According to B3LYP-D4/C-PCM with no outer waters, the [Ge(C₂O₄)₂(OH)(H₂O)]⁻ anion in water (octahedral, singlet, ligand bound by 4 carboxyl O; ligand, in any protonation state: oxalate) has a bond distance from germanium to the nearest carboxyl oxygen of the ligand of 1.904 Å, a maximum Ge–O(carboxyl) bond distance of 1.932 Å, a Ge–O_OH distance of 1.799 Å and a d(Ge–OH2) of 2.029 Å.

According to DD-RSH-CAM, the point defect Bi_Zn in orthorhombic ordered Mg₀.₅Zn₀.₅O [Pmc2₁, no. 26] (an ordered alloy) has a ZPL energy for electron capture by the +2 charge state of 3.60 eV, an E_rel (e⁻ capture at q = +2) of 0.90 eV, a mean energy of the phonons coupled to electron capture by a center of charge +2 of 72 meV, a lower bound on the Huang–Rhys factor S for electron capture in charge state +2 of 12.5, a classical nonradiative multiphonon (NMP) barrier for electron capture in charge state +2 of 2.03 eV and a peak emission energy E_em for electron capture at charge +2 (if radiative) of 2.71 eV.

According to DFT (r2SCAN), vacancy-mediated beryllium diffusion in hexagonal Al1 C1 Ti2 [P6₃/mmc, no. 194] (on Al's site, paired with a vacancy of Al) has a μ(Be) at the transition state of 0 μ_B, a relaxation volume ΔV_rel at the transition state of -1.3 Å3, a nearest beryllium-titanium distance at the transition state of 2.78 Å and a nearest beryllium-aluminum distance at the transition state of 2.82 Å.

At the ωB97X-D3(BJ) level, the reactant complex of the gas-phase reaction HfCp2Cl2 + cyclo[OSiH2OSiH2OSiH2] → Hf(OSiH2OSiH2OSiH2(cyclo[CHCHCHCHCH]))CpCl2 (singlet; second reactant: a molecular model of a siloxane ring of three Si; surface modeled: silica) shows a Si–C distance (bond formed in the reaction) of 3.99 Å and a bond order (Mayer) of the Si–C bond formed on going from reactants to products of 0.00.

According to DFT (r2SCAN), Ni_In substitutional defect in the In core of a pure-edge Lomer dislocation in cubic In1 P1 [F4̄3m, no. 216] (Burgers vector 1/2⟨110⟩, line along ⟨110⟩, glide plane (001), core structure: 5/7 ring, one defect per 16.7 Å of line) (remark: this method missed its lab check in Si; may be much too strong, as the cell's other dislocations add to the shear; includes the potential of a charged line, which depends on the cell; the crystal between the cell's cores is strongly sheared) has a binding energy to the dislocation (positive = attractive) at a Fermi level 0.37 eV above the VBM of 0.88 eV and a binding energy to the dislocation (positive = attractive) at a Fermi level 0.61 eV above the VBM of 0.46 eV.

At the DFT (r2SCAN) level, an O atom (bonded to 2 Ga and 1 Zn; 3.55 Å from the defect) at an O vacancy holding two H (charge +2; as one H on metal and a hydroxyl; the missing O was bonded to 2 In and 2 Zn; nearest metals Zn at 1.9 Å, In at 2.2 Å, In at 2.5 Å, Zn at 2.6 Å and Ga at 3.3 Å) in amorphous mixed oxide of indium, gallium and zinc in the atomic proportions 1:1:2 (remark: such values missed their lab check; a learned potential made the glass) shows an electric quadrupole coupling constant C_Q of the O-17 nucleus of 4.74 MHz and a η_Q of 0.19.

At the DFT (r2SCAN) level, an added N atom (bonded to 1 Al at 1.93 Å, 2 Hf at 2.05 to 2.06 Å and 1 Ti at 2.23 Å; 1.7 Å into the monoclinic HfO2(001) from the electrode's outer plane) at N on O's site (1.7 Å into the monoclinic HfO2(001) from the electrode's outer plane) in a stack of monoclinic HfO2(001) between Ti3AlC(001) electrodes (remark: one small model of the interface; atoms move off their sites; the stack's own moments are left out) shows a Bader partial charge q of nitrogen (ground state) of -2.01 e and a core-hole-induced increase in on-site electron occupation for bands within about 1 eV of E_F of -0.01.

According to PBE0-D3(BJ) on r²SCAN+rVV10 geometries, the reaction Si-Si + HCl → Si-Cl + H-Si of one molecule with one Si-Si bond in a-SiOₓ (x = 1.75, Si₄₀O₇₀ model) (at one 2.34 Å bond picked as typical, with the attacked Si bonded to 3 O and 1 Si, and the leaving Si to 3 O and 1 Si at angles of 102°, 115° and 120° to the bond) (remark: barely checked against measurements; the glass is a bond-switching model; other bonds change too; probably about 0.2 eV too low, to judge by coupled cluster on molecules; the highest of 2 saddles) has a ΔE‡ (relative to the separated gas molecule and glass) of 1.52 eV and an E_act with respect to the molecule's most favorable state next to the bond of 1.73 eV.

At the DD-PBE0 on HSE06 geometries level, the point defect Y_Hf in ordered Hf₀.₅Zr₀.₅O₂ [Pc, no. 7] (polar orthorhombic phase, Hf and Zr in alternate (001) planes, charge +1, spin 1, about C1 symmetry, nucleus: O with 1 Hf at 2.01 Å, 1 Zr at 2.13 Å and 1 Y at 2.40 Å, 2.36 Å from the atom with the most spin) (remark: a lower, rearranged state exists; the defect's images may have set the spin's place) shows an a_iso(¹⁷O) of -17.0 MHz, a ¹⁷O dipolar hyperfine coupling T (A∥ = a_iso + 2T) of -25.5 MHz, a quadrupolar coupling constant χ of oxygen-17 of -5.11 MHz and a net spin within the atom's Voronoi cell of 0.318 electrons.

At the DFT (r2SCAN) level, the Be_Ga-Va_N associate in wurtzite GaN [P6₃mc, no. 186] (charge +2, Cs symmetry, local vibrational mode: the 4th highest of 5, in a phonon gap) (remark: its lab check passed, but had no case like this) shows a harmonic vibrational frequency of 457 cm⁻¹.

According to r²SCAN ΔSCF, an In atom (neighbours O at 2.15, 2.18, 2.18 and 2.25 Å; H at 1.68 Å; nearest metal Ga at 2.84 Å; 1.68 Å from the defect) at an O vacancy holding one H (charge -1; as H on metal; the missing O was bonded to 1 In and 2 Ga; nearest metals Ga at 1.4 Å, Ga at 1.6 Å, In at 2.4 Å, Ga at 2.8 Å and Ga at 3.4 Å) in amorphous In-Ga-O with In:Ga = 1:5 (remark: not checked against measurements; a learned potential made the glass; metals trap two of the electrons, and in HSE06 such forms are almost never as stable as charge +1; without the cell's charged background, about 0.2 eV higher per unit of positive charge) has an In 3d XPS binding energy shift vs. the mean over In atoms in the defect-free film of -0.26 eV.

At the RPBE on r²SCAN geometries level, La on W's site in amorphous W2C (mean over sites) (remark: not checked against measurements; a learned potential made the glass) shows a ΔE_sub, reference: bulk La, bulk W of 1.16 eV.

At the r²SCAN+rVV10 level, ZrO₂, tetragonal, S.G. P42/nmc, cation sites 3.12% Si and 3.12% Ce (stress-free, one quasi-random Zr30SiCeO64 cell) shows an ECN of Si of 4.0, a mean bond length at Si sites of 1.676 Å, an ECN of Zr of 6.6, a mean bond length at Zr sites of 2.151 Å, an ECN of Ce of 7.7 and a mean bond length at Ce sites of 2.298 Å.

At the RPBE level, a single Co adatom on Ta(110) with Ag in a quarter of its top layer (remark: not checked against measurements; functionals disagree on its spin; the added element's arrangement is assumed) shows a lowest hopping diffusion barrier of 1.127 eV and an E_a (exchange mechanism, adatom with surface atom) of 0.623 eV.

According to DFT (r2SCAN), vacancy-mediated potassium diffusion in cubic Al1 Os1 [Pm3̄m, no. 221] (on Os's site, paired with a vacancy of Os) has a Q_Bader(K), lowest-energy state of 0.48 e, a m_K, lowest-energy state of 0 μ_B, a ground-state relaxation volume of 12.7 Å3, a closest K-Al contact in the lowest-energy structure of 2.68 Å and a closest K-Os contact in the lowest-energy structure of 3.06 Å.

At the PBE0-D3(BJ)/SMD//B3LYP-D4 with no outer waters level, the aqueous conversion of [Cr(C2H8N2)(OH)(H2O)3]²⁺ (octahedral, quartet, ligand bound by 2 amine N) to [Cr(C2H9N2)(OH)2(H2O)3]²⁺ (octahedral, quartet, ligand bound by 1 amine N, protonated at amine N) (balanced by liquid water; ligand, in any protonation state: ethylenediamine) (remark: not checked against measurements) shows a standard Gibbs free energy change at 25 °C of 27.7 kJ/mol.

According to PBEsol + Landauer transport, Zn at the Σ3 (112)[11̄0] symmetric tilt grain boundary (coherent twin) in bcc W (substituting for W, 2.71 solute atoms per nm²) (remark: the same calculation in r2SCAN missed its lab check on pure metals' clean boundaries; the functionals differ widely on the added resistance; may not be converged) has an excess specific resistance relative to the clean boundary of 0.325 fΩ m², a RA product of 1.29 fΩ m², a mean electron reflection probability of 54.3 % and a Landauer conductance per unit area of 0.4213 ×10¹⁵ S/m².

According to r²SCAN+rVV10//rev-vdW-DF2, dissociation of Al(acac)(CH₃)₂* into Al(CH₃)₂* and acac* (acac = acetylacetonate) at Pt(111) (acac: acetylacetonate) (remark: the same calculation in rev-vdW-DF2 missed its lab check; a bond is so stretched that an adsorbate may be little more than its pieces; a reactant or product has no intact minimum; further bonds break past the saddle) has a forward activation barrier from the adsorbed reactant of 0.75 eV.

According to RPBE//r²SCAN+rVV10, the reaction O(surface) + H2S(g) → S(surface) + H2O(g) on WO₃(001) (monoclinic, initially bare) after O → S substitution at 5.5 nm⁻² (1.08 nm² cell) (remark: not checked against measurements) has a mean ΔE_rxn from zero up to this coverage of 0.42 eV and an average reaction energy from 3.7 per nm² to this coverage of 0.85 eV.

At the r²SCAN+rVV10 level, the band of the symmetric Ir-O stretch of O bonded to C and Ir (mixed with the C-C stretch of CH3 bonded to C; one mode per cell) at the reacting site after the step Si-H* + Ir(acac)3 → Si-Ir(acac)2* + Hacac on Si(100)-(2×1):H with one H bonded to each Si of every dimer (1.2 nm² cell) (remark: the product may have lower forms) shows a harmonic frequency of 483 cm⁻¹ and an ω_harm (D in place of H) of 460 cm⁻¹.

According to HISS, the point defect Sn_Y in cubic Y₂O₃ (on the Y site with 6 O neighbours at a mean 2.28 Å, net spin 1 μB at charge 0 and 0 μB at charge -1) (remark: one charge is never the lowest (negative U); such barriers missed their lab check, and real ones can be far lower) has a classical electron capture barrier at charge 0 from the configuration coordinate diagram of 0.13 eV and a nonradiative electron capture barrier in the Marcus approximation, charge state 0 before capture of 0.08 eV.

According to r²SCAN ΔSCF on r²SCAN+rVV10 geometries, a Cl atom (bonded to Ge, and to Ir of the surface) of intact adsorbed GeCl4 on O-covered Ir(111) (0.25 ML, fcc sites, 2×2) (coverage 0.98 per nm²) (remark: not checked against measurements; at best metastable, as a reacted form is lower) has a Cl 2p3/2 binding energy shift relative to Cl bonded to Ge in gas-phase GeCl₄ (work function of the adsorbate-free surface added) of -2.55 eV, a Cl 2p3/2 BE shift, initial-state part (adsorbate-free surface WF added, reference: Cl bonded to Ge in gas-phase GeCl₄) of 0.39 eV and a Cl 2p3/2 BE shift due to final-state effects, referenced to Cl bound to Ge in GeCl₄ vapor (WF of the adsorbate-free surface added to the BE) of -2.94 eV.

According to DD-r²SCAN, the point defect Tc_Zr in monoclinic ZrO₂ (net spin 2 μB at charge -3 and 1 μB at charge -4, in a metastable form at charge -4) (remark: one charge is never the lowest (negative U); the spin is unsure) has a generalized coordinate change ΔQ, charge states -3/-4 of 3.90 amu^½ Å and a largest shift in atomic position between the relaxed -3 and -4 charge states of 0.28 Å.

At the harmonic transition-state theory on optB88-vdW//rev-vdW-DF2 level, the reaction Mo((CH₃)₃CN)2Cl₂* → Mo(CH₃C(CH₂)(CH₃)N)((CH₃)₃CN)Cl₂* + H* on Mo(110) precovered with 14.3 Zn per nm² (1.75 nm² cell) (remark: the same calculation in rev-vdW-DF2 missed its lab check on clean surfaces' barriers; an adsorbed state may be short-lived; may be too fast, as any rise to the separated fragments isn't counted) shows a base-10 logarithm of the forward reaction rate constant in s⁻¹ at 200 °C of -4.8, a base-10 logarithm of the forward reaction rate constant in s⁻¹ at 300 °C of -1.8 and a base-10 logarithm of the forward reaction rate constant in s⁻¹ at 400 °C of 0.3.